Computed values

According to binary-encounter-Bethe (BEB) theory on G0W0 levels//ωB97X-D3(BJ), gaseous SiI3 (name: triiodosilyl radical) (remark: not checked against measurements) has a total ionization cross section at an incident electron energy of 10 eV of 0.335 Å², a total ionization cross section at an incident electron energy of 12 eV of 2.49 Å², a total ionization cross section at an incident electron energy of 15 eV of 6.58 Å², a total ionization cross section at an incident electron energy of 20 eV of 11.8 Å², a total ionization cross section at an incident electron energy of 30 eV of 17.5 Å² and a total ionization cross section at an incident electron energy of 50 eV of 20.3 Å².
At the r2SCAN with HSE06 band edges level, a Pd interstitial (Pd_i) in C-type dysprosium sesquioxide (remark: a further charge may be stable; a lower state may be missing) shows a maximum stable charge state of 4 e and a lowest stable charge state of -2 e.
According to GGA-PBEsol, polar orthorhombic (Pca21) Hf0.5Zr0.5O2 with Ce on 6.25% of the cation sites ((001) film at +3% biaxial strain, one quasi-random Hf15Zr15Ce2O64 cell, uniform polarization reversal with the polar and spacer layers swapping roles) (remark: the same calculation in r2SCAN+rVV10 missed its lab check; real films switch at far lower fields) has an intrinsic coercive field from the maximum slope of the switching path, forward of 24.2 MV/cm and a backward intrinsic coercive field (maximum-slope estimate from the switching path) of 34.1 MV/cm.
According to B3LYP-D4/C-PCM, the second transition state in the aqueous cleavage of the Si-O bond of Si(OSiH3)3-OSiH3 (a cluster model of SiO2) by HF with HCl (3 further explicit waters, etchant at 1 mol/L, its parts already together, associative path; at this point: H transfer) has a distance between the central Si and the leaving O of 1.817 Å and a modulus of the imaginary frequency ωi of 507 cm-1.
At the HSE level, H interstitial (H_i) near the interface, o-HfO2(100) on a-SiO2 (1.5 Å into the amorphous SiO2 from interface 2, bonded to 1 O at charge +1, bonded to 1 Hf + 1 Si at charge -1, Fermi level at the VBM of orthorhombic HfO2, against H2 molecules) (remark: one site in one model; not checked against measurements) shows a formation energy for a defect charge of +1 of -4.30 eV.
According to r²SCAN, In on C's site in C (space group Fd-3m) (net spin 2 μB at charge +1 and 1 μB at charge 0) (remark: the carrier changes its orbital on the way; such barriers missed their lab check, and real ones can be far lower) has a Marcus barrier for valence-band hole capture by the 0 charge state of 0.24 eV.
At the r²SCAN level, Mo on In's site next to interstitial O in bixbyite In2O3 (space group Ia-3) (charge 0, C1 symmetry, local vibrational mode: the 2nd highest of 6) (remark: its lab check passed, but had no case like this) shows a harmonic frequency of 713 cm-1, a harmonic vibrational frequency with ¹⁸O substituted for ¹⁶O at the defect O atom of 707 cm-1 and a harmonic wavenumber ν̃ with oxygen-18 substituted for one oxygen-16 atom at a distance of 2.39 Å from the defect's oxygen of 699 cm-1.
According to r2SCAN+rVV10 + transition-state theory with a kT/h prefactor, V_O defect in the interface region of a-HfO2 on a-In3GaZn2O8 (2.0 Å into the amorphous In3GaZn2O8 from interface 2, total charge 0, reaction: the O vacancy + H2 → 2 H on its cations) (remark: one path at one site in one model; only one step of a longer route, starting from an intermediate; not checked against measurements) has a log10 of the ZPE-corrected forward rate constant in s⁻¹ at 125 °C of 6.1, a log10 of the ZPE-corrected forward rate constant in s⁻¹ at 400 °C of 9.1, a base-10 logarithm of the reverse rate constant (s⁻¹) including zero-point energy at 125 °C of 4.1 and a base-10 logarithm of the reverse rate constant (s⁻¹) including zero-point energy at 400 °C of 7.9.
According to r2SCAN+rVV10, the etch step *RuO2 + *Cl → RuO2Cl(g) (the Ru is an adatom, and takes Cl from the terrace) on Ru(10-10) with 6.5 Cl per nm² on its terrace (0.92 nm² cell) (remark: not checked against measurements; r2SCAN+rVV10's magnetism here may be an artefact) has a reaction barrier of 0.52 eV and a transition-state energy relative to the adsorbed products of 0.19 eV.
According to GGA-PBEsol, the Mo vacancy on Si-terminated C11b MoSi2(101) (ideal cut, lowest-energy termination) (remark: the same calculation in r2SCAN missed its lab check on pure metals' adatoms; its lowest form is Si vacancy plus Si on Mo's site; a lower path may exist; may depend on the cell's size; may not be converged with the cell's size; this ideal face wouldn't be stable in equilibrium) has a migration energy along [010] of 2.59 eV, a sum of formation and migration energies for diffusion along [010], stoichiometric composition at 300 °C of 3.44 eV, a migration barrier along [010] relative to the lowest metastable state on the path of 2.59 eV, a transition-state energy relative to the unreconstructed defect for migration along [010] of 2.21 eV, an Em⊥, migration barrier perpendicular to the [010] direction of 3.90 eV and a Q⊥ (E_f + Em) for diffusion perpendicular to [010], stoichiometric crystal at 300 °C of 4.75 eV.
According to DD-PBE0 on r2SCAN geometries, an extra Cr atom in hydrogenated amorphous silicon carbonitride (SiCN:H) with 39% H (charge 0, mean over cells' lowest sites) (remark: not checked against measurements; the glass is a bond-switching model) has an insertion energy relative to an isolated Cr atom of -1.44 eV.
According to HSE06 + one-dimensional multiphonon theory, Sr on the Hf site (SrHf) in ordered Hf0.5Zr0.5O2 (space group Pc, monoclinic) (net spin 1 μB at charge -1 and 0 μB at charge -2) (remark: one charge is never the lowest (negative U); the host also self-traps holes; from an extrapolated curve; near or past the s-wave limit, so it only shows fast capture; such values missed their lab check badly, and real capture can be far faster) has a direct NMP hole capture cross section, 300 K, charge state -2 of 1e-13 cm², a direct NMP hole capture cross section, 150 K, charge state -2 of 2.3e-13 cm², a direct NMP hole capture cross section, 450 K, charge state -2 of 6.5e-14 cm², a Cp (300 K, direct multiphonon capture, defect charge q = -2 before capture) of 7.8e-07 cm³/s and a local Arrhenius activation energy of the cross-section for capturing a hole at charge -2, near 300 K of -0.03 eV.
According to PBEsol ΔSCF on r2SCAN+rVV10 geometries, a C atom (in CHMnO2; bonded to H and 2 O) of the adsorbed product of the step O-Mn(EtCp)* + HCOOH → O-Mn(O2CH)* + EtCpH (earlier: Mn(EtCp)2 binds at O-H and loses EtCp as EtCpH) on α-cristobalite SiO2(101) surface with 4.9 single silanol groups per nm² (coverage 0.61 per nm²) (remark: its lab check passed, but had no case like this; the product may have lower forms; less sure, as electrons probably drifted into a level that the hole pulls down) has a C 1s BE (vs. E_vac of the adsorbate-free surface, one-point calibration to experiment) of 294.11 eV.
At the r²SCAN level, Si on the N site (SiN) in wurtzite indium mononitride shows an off-centre displacement of the Si atom at charge +4 of 2.47 Å.
According to LAK on r2SCAN geometries, an In atom (bonded to 5 O and 1 H; to 5 O without the defect; 1.82 Å from the defect) at an O vacancy holding one H (charge -1; as H on metal; the missing O was bonded to 3 In; nearest metals In at 1.8 Å, In at 2.1 Å, In at 2.4 Å, In at 3.4 Å and In at 3.6 Å) in amorphous InZnO_x (In/Zn = 5/1) (remark: such values missed their lab check, which had only other elements; a learned potential made the glass; it may ionize in a larger cell; metals trap two of the electrons, and in HSE06 such forms are almost never as stable as charge +1) has a C_Q(¹¹⁵In) of -123 MHz.
At the G0W0@ωB97X-D3(BJ)//ωB97X-D3(BJ) level, gaseous MoO2Cl(NH2) (name: amidochlorodioxomolybdenum) (remark: not checked against measurements) shows a binding energy of occupied level 1 counted down from the HOMO, degenerate levels counted once of 11.1 eV, a binding energy of occupied level 2 counted down from the HOMO, degenerate levels counted once of 11.7 eV, a binding energy of occupied level 3 counted down from the HOMO, degenerate levels counted once of 12.0 eV, a binding energy of occupied level 4 counted down from the HOMO, degenerate levels counted once of 12.0 eV, a binding energy of occupied level 5 counted down from the HOMO, degenerate levels counted once of 12.6 eV and a binding energy of occupied level 6 counted down from the HOMO, degenerate levels counted once of 13.5 eV.